LiPdAl2 (Fm-3m) by DFT-r2SCAN -> average DOS within approximately ±0.4 eV of the Fermi level 0.203 states/eV per atom
CsSeO4 (I41/amd), neutral Cs vacancy, 24-atom cell by DFT-PBE -> average DOS within approximately ±0.4 eV of the Fermi level 0.938 states/eV per atom
AgAu11In2Sn2 (I4/mmm) by r2SCAN+D3(BJ) (remark: doubtful) -> average DOS within approximately ±0.4 eV of the Fermi level 0.290 states/eV per atom
Hf6CN5 (C2/m) by DFT-r2SCAN -> average DOS within approximately ±0.4 eV of the Fermi level 0.255 states/eV per atom
TaNbC2 (P-3m1) by rev-vdW-DF2 -> average DOS within approximately ±0.4 eV of the Fermi level 0.334 states/eV per atom
MnAu2 (I4/mmm), Ag substituting for Au, 1 in 18 by DFT-PBE -> average DOS within approximately ±0.4 eV of the Fermi level 0.355 states/eV per atom, electron spin polarization in an energy window around E_F -5.88 %, net spin magnetic moment per cell 35.81 μB, maximum atom-resolved spin moment 3.882 μB
HfGa2-type TiAl2 by DFT-PBE -> average DOS within approximately ±0.4 eV of the Fermi level 0.449 states/eV per atom
delta-MoN (P63mc), neutral Mo vacancy (site 2 of 2), 32-atom cell by DFT (LDA) -> average DOS within approximately ±0.4 eV of the Fermi level 0.429 states/eV per atom
Ge5Si2C5 (Pm), V_{C}× (site 5 of 5), 24-atom supercell by SCAN -> average DOS within approximately ±0.4 eV of the Fermi level 0.141 states/eV per atom
Re3Al (Cmcm) by WC -> average DOS within approximately ±0.4 eV of the Fermi level 0.665 states/eV per atom
TiMoS4 (P-6m2), As_{S} (next to 3 Mo), 1 out of 16 by TPSS -> average DOS within approximately ±0.4 eV of the Fermi level 0.408 states/eV per atom
AuCd (R-3m) by DFT-PBEsol -> average DOS within approximately ±0.4 eV of the Fermi level 0.284 states/eV per atom
WSn3S8 (R-3m), S_{i}×, 24-atom supercell by PW91 -> average DOS within approximately ±0.4 eV of the Fermi level 0.295 states/eV per atom
CuZr2Sb3 (P-4m2), Si substituting for Sb (5-fold site), 8.33% Si by DFT (LDA) -> average DOS within approximately ±0.4 eV of the Fermi level 0.559 states/eV per atom
Ag3Cu3Sn2 (Pmm2), In_{Sn} (site 2 of 2), 25% In doping by DFT-r2SCAN (remark: doubtful) -> average DOS within approximately ±0.4 eV of the Fermi level 0.231 states/eV per atom
Sn2Si3C4Ge (P3m1), neutral Ge-on-C antisite (next to 1 Si), 40-atom cell by DFT-r2SCAN -> average DOS within approximately ±0.4 eV of the Fermi level 0.074 states/eV per atom
PdNi3Si4 (Pm) by DFT-PBEsol -> average DOS within approximately ±0.4 eV of the Fermi level 0.287 states/eV per atom
C15 EuPd2 by DFT-PBE (remark: doubtful) -> average DOS within approximately ±0.4 eV of the Fermi level 1.387 states/eV per atom, electron spin polarization in an energy window around E_F 68.66 %
Si4GeC3 (P-43m), V_{Ge}×, 32-atom supercell by DFT-PBE (remark: doubtful) -> average DOS within approximately ±0.4 eV of the Fermi level 0.165 states/eV per atom
Si3Ge2Sn (P3m1) by RPBE -> average DOS within approximately ±0.4 eV of the Fermi level 0.096 states/eV per atom
NbSiC2 (P3m1), neutral Nb vacancy (site 1 of 3), 48-atom cell by DFT-PBE -> average DOS within approximately ±0.4 eV of the Fermi level 0.357 states/eV per atom
V2S3Se (P3m1) by AM05 -> average DOS within approximately ±0.4 eV of the Fermi level 0.627 states/eV per atom, electron spin polarization in an energy window around E_F -8.65 %, maximum atom-resolved spin moment 0.532 μB
Na4Cu2Ti2S7Cl (P3m1), dopants on mutually distant sites by DFT-PBEsol (remark: doubtful) -> average DOS within approximately ±0.4 eV of the Fermi level 0.365 states/eV per atom
TaSi5C6 (P3m1), neutral Si vacancy (site 2 of 5), 48-atom cell by GFN1-xTB (tight binding) -> average DOS within approximately ±0.4 eV of the Fermi level 0.269 states/eV per atom